Calculated properties

monoclinic HfO2, complex formed by an O monovacancy and a Hf monovacancy (VO–VHf), charge -2, on the O site with 3 Hf at 2.04 to 2.14 Å, atom: Hf with 7 O at 2.00 to 2.34 Å, 3.3 Å from the defect by HSE06 ΔSCF on r2SCAN geometries (remark: such values missed their lab check, which had only other elements; the frozen core may make Hf's shifts 10 to 20% too large) → ΔBE(Hf 4f) vs. defect-free bulk -0.81 eV
m-phase HfO2(001) on an amorphous SiO2 layer, Hf atom (bonded to 6 O at 1.91 to 2.19 Å; 1.7 Å into the monoclinic HfO2 from the interface) in a stack by HSE06 ΔSCF (remark: atoms' shifts narrowly missed their lab check; one small model of the interface; the frozen core made Hf's shifts 21% too large in test molecules) → Hf 4f CLS vs. the average BE in the m-HfO2 interior -0.35 eV
amorphous HfO2 layer between (001)-oriented TiN electrodes with an additional 5.2 oxygen atoms per square nanometre, Hf atom (bonded to 6 O at 2.00 to 2.31 Å and 1 F at 2.08 Å; bonded to the added F; 3.2 Å into the amorphous HfO2 from the electrode's outer plane) at interstitial F (2.5 Å into the amorphous HfO2 from the electrode's outer plane) in a stack by r2SCAN ΔSCF (remark: atoms' shifts narrowly missed their lab check; one small model of the interface; the stack has a lower, rebuilt form; includes a wider rearrangement of the stack; atoms move off their sites; the shift's zero is unsure by a few tenths of an eV; the frozen core made Hf's shifts 21% too large in test molecules) → Hf 4f XPS chemical shift from the mean binding energy 3–5.5 Å from the metal electrode in defect-free amorphous HfO2 -0.11 eV